Q: What does RPBE ΔSCF on r2SCAN+rVV10 geometries give for a C atom (bonded to 2 H, C and P) of intact adsorbed BuPO3H2 on (2×2)-O_hcp/Ru(0001) at θ_O = 0.25 (coverage 0.57 × 10¹⁴ cm⁻²) (remark: not checked against measurements)?
A: The core-level C 1s binding-energy shift (relative to C bonded to 2 H, C and P in gaseous BuPO3H2, after adding the adsorbate-free surface's work function) is -0.58 eV.

Q: What does PBEsol ΔSCF on r2SCAN+rVV10 geometries give for a C atom (bonded to 3 H and N; C-N 1.45 Å; one of 3 alike) of intact adsorbed Hf(NEtMe)4 on SiO2 (amorphous, 4.1 surface F per nm²) (coverage 0.69 × 10¹⁴ cm⁻²) (remark: not checked against measurements; one small patch, and a learned potential made the glass; the surface is metastable, as it has a lower form)?
A: The core-level C 1s binding-energy shift relative to C bonded to 3 H and N in gaseous Hf(NEtMe)4, a mean over 4 such atoms is 0.50 eV.

Q: What does HSE06 ΔSCF on r2SCAN+rVV10 geometries give for a C atom (bonded to 3 H and Si; one of 3 alike) of intact adsorbed SiMe3(NMe2) on amorphous Al2O3 with 7.2 OH per nm² (coverage 0.90 per nm²) (remark: not checked against measurements; one small patch, and a learned potential made the glass; the surface is metastable, as it has a lower form)?
A: The EB(C 1s) − EB(C 1s of C bonded to 3 H and one Si in SiMe3(NMe2) gas) is 0.06 eV.

Task: estimate the PBEsol ΔSCF on r2SCAN+rVV10 geometries result for a C atom (in CH3; bonded to 3 H, and to Al of the surface) of the adsorbed product of the step OMe* → O* + CH3* (earlier: OMe is adsorbed alone) on adsorbate-free Al (111) facet (coverage 0.91 × 10¹⁴ cm⁻²) (remark: not checked against measurements; the product may have lower forms).
Answer: core-level C 1s binding-energy shift (relative to C bonded to 3 H and O in gaseous MeOH, after adding the adsorbate-free surface's work function) -4.94 eV

Q: What does HSE06 ΔSCF on r2SCAN+rVV10 geometries give for a C atom (bonded to 3 H and C; one of 9 alike) of intact adsorbed Ta(NtBu)(NEt2)3 on bare β-Si3N4(0001) (coverage 0.67 per nm²) (remark: not checked against measurements; the surface is metastable, as it has a lower form)?
A: The core-level C 1s binding-energy shift (relative to C bonded to 3 H and C in gaseous Ta(NtBu)(NEt2)3, a mean over 9 such atoms) is 0.75 eV.

Task: estimate the PBEsol ΔSCF on r2SCAN+rVV10 geometries result for a C atom (bonded to 2 C and 2 Co) of intact adsorbed dicobalt hexacarbonyl tert-butylacetylene on hydroxylated monoclinic HfO2 (-111) facet with 2.3 terminal OH and 2.3 μ-OH groups per nm² (coverage 0.76 × 10¹⁴ cm⁻²) (remark: not checked against measurements; less sure, as electrons probably drifted into a level that the hole pulls down).
Answer: core-level C 1s binding-energy shift (relative to C bonded to 2 C and 2 Co in gaseous CCTBA) -0.23 eV

Task: estimate the PBEsol ΔSCF on r2SCAN+rVV10 geometries result for a C atom (in C8H13Pt; bonded to H and 2 C, and to 2 Mo of the surface) of the adsorbed product of the step Pt(MeCp)Me3 → Pt(MeCp)Me2* + Me* on bare Mo(110) (coverage 0.89 per nm²) (remark: not checked against measurements; the product may have lower forms).
Answer: core-level C 1s binding-energy shift (relative to C bonded to H, 2 C and Pt in gaseous Pt(MeCp)Me3, C-C 1.43 Å, C-Pt 2.33 Å, after adding the adsorbate-free surface's work function) -1.06 eV

Q: What does RPBE ΔSCF on r2SCAN+rVV10 geometries give for a C atom (bonded to H and 2 C, and to 2 W of the surface) of intact adsorbed ZrCp(NMe2)3 on adsorbate-free W (110) facet (coverage 0.88 × 10¹⁴ cm⁻²) (remark: not checked against measurements; partly dissociated, with a bond stretched by over 18%)?
A: The core-level C 1s binding-energy shift (relative to C bonded to H, 2 C and Zr in gaseous ZrCp(NMe2)3, after adding the adsorbate-free surface's work function) is -0.41 eV.